Calculated properties

SrLa5F17 (P1, no. 1) was studied in DFT (r2SCAN), where its maximum e33 over all directions equals 0.53 C/m² and its hydrostatic piezoelectric strain coefficient (magnitude) equals 3.3 pC/N.

Within DFT (r2SCAN), MgGeP2 (magnesium germanium diphosphide) (P-4m2, no. 115) is found to have a maximum e33 over all directions of 0.10 C/m², a maximum longitudinal piezoelectric strain constant of 1.1 pC/N, a largest shear piezoelectric strain coefficient of 1.9 pC/N, a hydrostatic piezoelectric strain coefficient (magnitude) of 0.0 pC/N, an effective g33 along the optimum direction of 10.9 mV m/N and a largest electromechanical coupling k_t² of 0.1 %.